Zr3Ta2Ge3 [P6_3/mcm, #193] by DFT (r2SCAN) -> N_4d(E_F) of Zr in states/(eV·Zr atom) 0.76, N_5d(E_F) of Ta in states/(eV·Ta atom) 0.77, N_4s(E_F) of Ge in states/(eV·Ge atom) 0.015, N_4p(E_F) of Ge in states/(eV·Ge atom) 0.060